Computed values

We ran RPBE//rev-vdW-DF2 on the bond scission of adsorbed MoOI₂ that gives MoOI* and I* on molybdenum (110) (remark: the top lies below the separated reactants or products) and found that its activation barrier from the adsorbed reactant is -0.02 eV. We ran rev-vdW-DF2 on the reaction SiH₂I₂(a) → SiHI₂(a) + H(a) on RhSi(011) in the MnP structure with Si termination (axes b < a < c) (remark: this method missed its lab check; it probably has a faster way to split; the saddle is mainly another motion than the bond's breaking) and found that its activation barrier from the adsorbed reactant is 0.04 eV and its energy of the transition state relative to the gas-phase reactant is -0.73 eV. When the reaction Ru(dmpd)2* → Ru(CH3C(CH)CHC(CH2)CH3)(dmpd)* + H* on Ru(10-15) (dmpd: 2,4-dimethylpentadienyl) is calculated with rev-vdW-DF2 (remark: this method missed its lab check), the activation barrier from the adsorbed reactant is 0.03 eV and the energy of the transition state relative to the gas-phase reactant is -4.65 eV. When the reaction cyclo[C(CH3)CH2CH2CHCH]* → MeCpH* + H* on Rh(111) (MeCpH: 1-methylcyclopentadiene) is calculated with rev-vdW-DF2 (remark: this method missed its lab check; the saddle is mainly another motion than the bond's breaking), the activation barrier from the adsorbed reactant is 0.37 eV. We ran RPBE//rev-vdW-DF2 on *NH₂NH → *NHNH + *H on Ir(111) predosed with fluorine to 13.6 atoms nm⁻² (periodic surface cell of 1.03 square nanometres) (remark: the barrier may be too high, as the path starts above the reactants' lowest state) and found that its activation barrier from the adsorbed reactant is 1.34 eV, its reverse activation barrier from the separately adsorbed products is 0.80 eV and its energy of the transition state less that on the clean surface, both relative to the gas is -0.91 eV. When the decomposition of CH₄* into CH₃* and H* over Si/Ti-terminated TiSi₂(131) in the C54 phase (lattice constants ordered a < b < c) is calculated with optB88-vdW//rev-vdW-DF2 (remark: the same calculation in rev-vdW-DF2 missed its lab check), the activation barrier from the adsorbed reactant is 0.98 eV and the energy of the transition state relative to the gas-phase reactant is 0.52 eV. We ran r²SCAN+rVV10//rev-vdW-DF2 on the reaction SiF2* → SiF* + F* on Si-terminated Mo3Si(110) (remark: the same calculation in rev-vdW-DF2 missed its lab check) and found that its activation barrier from the adsorbed reactant is 0.65 eV and its energy of the transition state relative to the gas-phase reactant is -1.66 eV. When the elementary step CH₃N(CH₂)CH₂* + * → CH₃N(CH)CH₂* + H* on RuAl(100) with Al termination is calculated with RPBE//rev-vdW-DF2, the activation barrier from the adsorbed reactant is 1.04 eV. When Al(CH₃)F₂(ads) → Al(CH₃)F(ads) + F(ads) on NiAl(110) with mixed Al/Ni termination is calculated with optB88-vdW//rev-vdW-DF2 (remark: the same calculation in rev-vdW-DF2 missed its lab check; the top lies below the separated reactants or products), the activation barrier from the adsorbed reactant is 0.71 eV and the energy of the transition state relative to the gas-phase reactant is -1.09 eV. When splitting of chemisorbed CH₂C(CH)CH₂ into adsorbed CH₂C(C)CH₂ and a hydrogen adatom on Si-terminated MoSi₂(112) with the tetragonal structure is calculated with optB88-vdW//rev-vdW-DF2 (remark: the same calculation in rev-vdW-DF2 missed its lab check), the activation barrier from the adsorbed reactant is 1.24 eV. When AlH₂Cl_ads → AlH₂_ads + Cl_ads on aluminum-terminated theta-phase CuAl₂(001) is calculated with rev-vdW-DF2 (remark: this method missed its lab check), the activation barrier from the adsorbed reactant is 0.25 eV and the energy of the transition state relative to the gas-phase reactant is -1.51 eV. We ran rev-vdW-DF2 on CH₂C(NH₂)NH₂(ads) → CH₂C(NH)NH₂(ads) + H(ads) on NiSi(111) with mixed Ni/Si termination (remark: this method missed its lab check; the surface itself rearranges) and found that its activation barrier from the adsorbed reactant is 0.72 eV and its energy of the transition state relative to the gas-phase reactant is -1.50 eV. We ran rev-vdW-DF2 on the elementary step Mo(HF)(NH)F₅* → Mo(NH)F₅* + HF* on the Mo/N termination of β-Mo₂N(001) (remark: this method missed its lab check; a bond is so stretched that an adsorbate may be little more than its pieces; only an estimate, as no saddle converged; the top lies below the separated reactants or products) and found that its activation barrier from the adsorbed reactant is -0.06 eV. When the reaction BH2Cl* → BHCl* + H* on Cu(111) is calculated with RPBE//rev-vdW-DF2, the activation barrier from the adsorbed reactant is 0.46 eV and the energy of the transition state relative to the gas-phase reactant is 0.21 eV. We ran r²SCAN+rVV10//rev-vdW-DF2 on Co(NO)* dissociation to Co* + NO* over Si-terminated CoSi₂(111) (remark: the same calculation in rev-vdW-DF2 missed its lab check; an earlier saddle may be higher) and found that its activation barrier from the adsorbed reactant is 1.35 eV. We ran optB88-vdW//rev-vdW-DF2 on the reaction SiH2* → SiH* + H* on Si-terminated HfSi(210) (axes b < c < a) (remark: the same calculation in rev-vdW-DF2 missed its lab check) and found that its activation barrier from the adsorbed reactant is 0.60 eV. We ran rev-vdW-DF2 on breakdown of CNC(CH₂)NC already adsorbed on cobalt (0001) into CH₂CNC* and CN* (remark: this method missed its lab check) and found that its activation barrier from the adsorbed reactant is 1.16 eV. When the reaction H2* → 2 H* on Al/Sc-terminated Al3Sc(111) precovered with 13.8 Al per nm² (periodic surface cell of 1.16 square nanometres) is calculated with optB88-vdW//rev-vdW-DF2 (remark: the same calculation in rev-vdW-DF2 missed its lab check on clean surfaces' barriers; only an estimate, as no saddle converged), the activation barrier from the adsorbed reactant is 0.73 eV, the reverse activation barrier from the separately adsorbed products is 0.56 eV and the energy of the transition state relative to the gas-phase reactant is 0.67 eV. When the elementary step CH₂* + * → CH* + H* on NbSi₂(10-12) with Si termination is calculated with r²SCAN+rVV10//rev-vdW-DF2 (remark: the same calculation in rev-vdW-DF2 missed its lab check), the activation barrier from the adsorbed reactant is 0.64 eV. We ran rev-vdW-DF2 on CH₃N(CH₃)CH₂CHN(CH₃)CH₃(ads) → CH₃N(CH₃)CH₂CHN(CH₂)CH₃(ads) + H(ads) on CoAl(110) with mixed Al/Co termination (remark: this method missed its lab check) and found that its activation barrier from the adsorbed reactant is 0.45 eV.